Computed values

DFT-PBE gives a neutral gallium vacancy defect (VGa) (next to 4 P) in Ga2AsP (space group P-4m2) (32-atom supercell, elemental reference states) a ΔEf of 3.9 eV. SevenNet-l3i5+D3(BJ) (machine-learned potential) predicts that a neutral oxygen vacancy defect (VO) (next to 4 Sn) in MgSn2O3 (space group P2_1/m) (24-atom supercell, elemental reference states) has a ΔEf of 3.5 eV. PBE+D3 gives a neutral Cd interstitial in CdZnIn4O8 (space group F-43m) (28-atom cell, from the pure elements) (remark: doubtful: it includes the strain energy of another functional's geometry) a ΔEf of 3.4 eV. rev-vdW-DF2 predicts that a neutral nitrogen vacancy defect (Va_N) in TiVCN (space group P4/mmm) (32-atom supercell, elemental reference states) (remark: doubtful: it includes the strain energy of another functional's geometry) has a ΔEf of 2.7 eV. DFT-PBEsol gives neutral niobium on the vanadium site (Nb_V) (site 2 of 2) in NbWV2O8 (space group Cmm2) (24-atom supercell, elemental reference states) (remark: doubtful) a ΔEf of 0.0 eV. PET-MAD-S 1.6 (machine-learned potential) gives a neutral sulfur vacancy defect (VS) (next to 3 Ta) in TaWS4 (space group P-6m2) (24-atom supercell, elemental reference states) (remark: doubtful: it includes the strain energy of another functional's geometry) a ΔEf of 3.3 eV. PET-MAD-S 1.6 (machine-learned potential) predicts that a neutral hafnium vacancy defect (VHf) in HfTa2C3 (space group Immm) (30-atom supercell, elemental reference states) has a ΔEf of 5.6 eV. PW91 predicts that neutral silicon on the carbon site (SiC) (site 5 of 6) in SnSi5C6 (space group P3m1) (48-atom supercell, elemental reference states) (remark: doubtful: it includes the strain energy of another functional's geometry) has a ΔEf of 4.3 eV. rev-vdW-DF2 predicts that a neutral hydrogen interstitial defect (H_i) in TiPtSSe3 (space group P3m1) (24-atom supercell, elemental reference states) (remark: doubtful: it includes the strain energy of another functional's geometry) has a ΔEf of 0.7 eV. DFT (LDA) predicts that a neutral ruthenium vacancy defect (VRu) in Ru2CoAl3 (space group Cmmm) (24-atom supercell, elemental reference states) (remark: doubtful: it includes the strain energy of another functional's geometry) has a ΔEf of 1.6 eV. DFT-PBE predicts that a neutral nitrogen vacancy defect (VN) (site 3 of 4) in GeSi2N4 (space group P2_1/m) (28-atom supercell, elemental reference states) (remark: doubtful: it includes the strain energy of another functional's geometry) has a ΔEf of 4.3 eV. AM05 gives neutral sulfur on the antimony site (SSb) in Tl3SbS3 (space group R3m) (28-atom supercell, elemental reference states) (remark: doubtful: it includes the strain energy of another functional's geometry) a ΔEf of 1.6 eV.